DFT results

clean (111) surface of bixbyite Y2O3, reaction Y* + TaF5(g) → [1 Ta in Y's place, with 2 F adsorbed]* + YF3(g) at a top Y atom (originally bonded to 5 O), 1.94 nm² supercell by RPBE//r2SCAN+rVV10 (remark: not checked against measurements) → reaction energy of the conversion -2.76 eV
amorphous SiO2 with 1.4 free OH per nm², reaction Si* + 2 AlCl3(g) → [2 Al in Si's place, with 2 Cl adsorbed]* + SiCl4(g) at a top Si atom (originally bonded to 4 O), 1.45 nm² supercell by RPBE//r2SCAN+rVV10 (remark: not checked against measurements; a state may be metastable; another Si also takes a fifth neighbour, which the equation doesn't show; one patch of a glass that a learned potential made; the site is in a strained three-membered ring; the surface is metastable, as it has a lower form) → reaction energy of the conversion -1.28 eV
bare (0001) surface of hexagonal La2O3, reaction La* + HfCl4(g) → [1 Hf in La's place, with 1 Cl adsorbed]* + LaCl3(g) at a top La atom (originally bonded to 6 O), 1.20 nm² supercell by HSE06-D3(BJ)//r2SCAN+rVV10 (remark: not checked against measurements) → reaction energy of the conversion -0.71 eV